First-principles data

Compound & Case & Theory & Remark & Segregation energy from a substitutional site in bulk Ru (negative if bound) [eV] \\
\hline
Mg solute at the Σ13 (31$\bar{4}$0)/[0001] symmetrical tilt grain boundary of hcp Ru & solute on the Ru site 2.5 Å away from the interface plane, boundary area of 0.83 nm² per solute atom & r2SCAN meta-GGA & this method missed its lab check & -0.60 \\